Crystal; Symmetry; Method; net magnetic moment μ [μB per atom]
WF3 (tungsten(III) fluoride); Fd-3m; r2SCAN+U+rVV10; 0.00